First-principles data

VCoNiSi₃ in R3m, #160, neutral Si-on-Co antisite defect (next to 7 Si and 1 V), 36-atom cell, μi = μi(pure element) by SevenNet-l3i5 (machine-learned potential) -> formation energy 2.55 eV
In₃Al₃N₄P₂ in P3m1, #156, neutral In-site vacancy (site 2 of 3), 36-atom cell, μi = μi(pure element) by PBE -> formation energy -0.56 eV